Calculated properties

* AsCaZn [C2/m, #12]: HSE06 calculated Eg 0.78 eV